{"compound": "In2Ga6P7As", "space_group": "Cm", "system": "neutral Ga-on-P antisite (site 2 of 5), 32-atom cell, from the pure elements", "method": "PBEsol", "remark": "doubtful", "defect formation enthalpy ΔHf [eV]": 1.87}